Calculated properties

[PET-OMat-S (machine-learned potential)] yttrium nickel germanide YNi4Ge (Cmmm): softest optical mode frequency at q = 0 (negative if unstable) = 102.6 cm⁻¹
[r²SCAN+SOC] magnesium lead tin sulfide MgPb3Sn2S6 (P3m1): volume = 24 Å^3/atom